r2SCAN gives the Cd_Si defect in 4H-CSi (hexagonal Si site, spin moment 2 μB in charge state 0 and 1 μB in charge state -1) (remark: such values missed their lab check) a FWHM at 0 K of the luminescence from electron capture by a centre of charge 0 of 0.29 eV and a spectral width of the emission at T = 0 K (h⁺ capture, initial q = -1) of 0.30 eV.
HISS predicts that the N_i defect in β-N4Si3 (M_tot = 1 μ_B at q = 0, M_tot = 0 μ_B at q = -1, metastable state at q = 0) (remark: such values missed their lab check) has a FWHM at 0 K of the luminescence from electron capture by a centre of charge 0 of 0.70 eV.
DD-r2SCAN gives a nearest-neighbor C_O–H_i pair in monoclinic HfO2 (P2_1/c, No. 14) (O site, CN = 3 (Hf), d_avg = 2.08 Å, M = 1 μB (q = +2), 0 μB (q = +1)) (remark: it has rearranged away from the named sites; one charge is never the lowest (negative U); such values missed their lab check) a FWHM at 0 K of the luminescence from electron capture by a centre of charge +2 of 0.54 eV.
HISS predicts that the Pt_Ga defect in alpha-GaN (M_tot = 2 μ_B at q = +1, M_tot = 3 μ_B at q = 0) (remark: such values missed their lab check) has a FWHM at 0 K of the luminescence from electron capture by a centre of charge +1 of 0.44 eV and a spectral width of the emission at T = 0 K (h⁺ capture, initial q = 0) of 0.40 eV.